First-principles data

According to SevenNet-0 (machine-learned potential), MnCuCoAl [F-43m] has a lowest ω_opt(Γ) (< 0 if imaginary) of 139.9 cm^-1.
According to MACE-MPA-0+D3(BJ) (machine-learned potential), Al7As2P5 [I-4m2] has a lowest ω_opt(Γ) (< 0 if imaginary) of 70.55 cm^-1.
According to EAM (force field), Cu3Pd8 [C2/m] has a lowest ω_opt(Γ) (< 0 if imaginary) of 62.81 cm^-1.
At the DFT (PBEsol) level, ILiO2Sr2 [R-3m] shows a lowest ω_opt(Γ) (< 0 if imaginary) of 50.60 cm^-1, a direction-averaged optical dielectric constant of 3.707, an isotropically averaged refractive index n(λ → ∞) of 1.925 and a linear birefringence (e-ray index minus o-ray index) of -0.138.